Calculated properties

SrZnGe (P-6m2) was studied in DFT (r2SCAN), where its energy of formation equals -0.60 eV/atom.